We ran PW6B95-D3(BJ)//ωB97X-D3(BJ) on the gas-phase abstraction Rh(EtCp)(cod) + CH3 → Rh(cyclo[C(CH2CH2)CHCHCHCH])(cod) + CH4 (cod: 1,5-cyclooctadiene) (remark: the same calculation in ωB97M-V missed its lab check on transition metals' reaction enthalpies) and found that its 298 K reaction enthalpy is -18.2 kJ/mol. When the bimolecular gas-phase exchange WO2Cl2 + Ga(CH3)3 → WO2(CH3)Cl + Ga(CH3)2Cl is calculated with r2SCAN-D4//ωB97X-D3(BJ) (remark: not checked against measurements), the 298 K reaction enthalpy is -29.8 kJ/mol. We ran PBE0-D3(BJ)//ωB97X-D3(BJ) on the gas-phase reaction RuCp2 + Si(OH)(OSiH3)3 → RuCp(OH) + Si(OSiH3)3(cyclo[CHCHCHCHCH]) (second reactant: a molecular model of a lone silanol; surface modeled: silica) (remark: not checked against measurements) and found that its 298 K reaction enthalpy is 346.4 kJ/mol. When the gas-phase oxidative addition Ru(acac)2(CO) + CH3OH → RuH(CH3O)(acac)2(CO) (acac: acetylacetonate) is calculated with PBE0-D3(BJ)//ωB97X-D3(BJ) (remark: the same calculation in ωB97M-V missed its lab check on transition metals' reaction enthalpies; a species has a lower, rearranged form), the 298 K reaction enthalpy is 94.1 kJ/mol. We ran ωB97M-V//ωB97X-D3(BJ) on the gas-phase ligand exchange MoHCp(CO)3 + Zn(C2H5)2 → Mo(C2H5)Cp(CO)3 + ZnH(C2H5) (remark: not checked against measurements) and found that its 298 K reaction enthalpy is 53.5 kJ/mol, its Gibbs free energy of reaction at 100 °C and 1 bar is 61.7 kJ/mol, its Gibbs free energy of reaction at 200 °C and 1 bar is 63.1 kJ/mol, its Gibbs free energy of reaction at 300 °C and 1 bar is 64.5 kJ/mol and its Gibbs free energy of reaction at 400 °C and 1 bar is 65.7 kJ/mol. We ran PBE0-D3(BJ)//ωB97X-D3(BJ) on the homogeneous gas-phase protolytic reaction between SiH2I2 and CH3CH2OH producing SiHI2OCH2CH3 and H2 and found that its 298 K reaction enthalpy is -95.9 kJ/mol. When the gas-phase abstraction Sc(Me-amd)Cp2 + H → Sc(CH3NC(CH3)NCH2)Cp2 + H2 (Me-amd: N,N'-dimethylacetamidinate) is calculated with PBE0-D3(BJ)//ωB97X-D3(BJ) (remark: the same calculation in ωB97M-V missed its lab check on transition metals' reaction enthalpies), the 298 K reaction enthalpy is -74.5 kJ/mol. We ran r2SCAN-D4//ωB97X-D3(BJ) on the ligand swap between SiH2(CH3)(N(CH3)2) and SiH4 in the gas phase, forming SiH3N(CH3)2 + SiH3CH3 (remark: not checked against measurements) and found that its 298 K reaction enthalpy is 6.2 kJ/mol. When the gas-phase abstraction Pt(CH3)2(cod) + NH2 → Pt(cyclo[CH2CH2CHCHCH2CHCHCH])(CH3)2 + NH3 (cod: 1,5-cyclooctadiene) is calculated with r2SCAN-D4//ωB97X-D3(BJ) (remark: the same calculation in ωB97M-V missed its lab check on transition metals' reaction enthalpies), the 298 K reaction enthalpy is -79.5 kJ/mol. When the bimolecular gas-phase exchange NbBr5 + SiCl4 → NbBr4Cl + SiBrCl3 is calculated with PBE0-D3(BJ)//ωB97X-D3(BJ) (remark: not checked against measurements), the 298 K reaction enthalpy is 7.1 kJ/mol. When Mo(C6H6)(CO)2 + SiH2Cl2 → Mo(SiH2Cl)(C6H6)Cl(CO)2 (gas phase, oxidative addition) is calculated with r2SCAN-D4//ωB97X-D3(BJ) (remark: the same calculation in ωB97M-V missed its lab check on transition metals' reaction enthalpies; the path may end in a higher isomer of the product), the 298 K reaction enthalpy is -101.7 kJ/mol. When the homogeneous gas-phase protolytic reaction between ScBr2F and HF producing ScBrF2 and HBr is calculated with PW6B95-D3(BJ)//ωB97X-D3(BJ) (remark: the same calculation in ωB97M-V missed its lab check on transition metals' reaction enthalpies), the 298 K reaction enthalpy is -16.4 kJ/mol.